Computed values

Task: estimate the r2SCAN result for the 11 non-hydroxyl O atoms (those within 4 Å of the defect) at interstitial H (charge +1; as a hydroxyl; nearest metals Ga at 2.4 Å, In at 2.6 Å, Zn at 2.8 Å, Ga at 3.2 Å and Zn at 3.3 Å) in amorphous InGaZnO4 with a low mass density of 4.75 g cm⁻³ (remark: not checked against measurements; a learned potential made the glass; without the cell's charged background, about 0.2 eV higher per unit of positive charge).
Answer: mean initial-state O 1s binding-energy shift (relative to the same atoms without the defect) 0.26 eV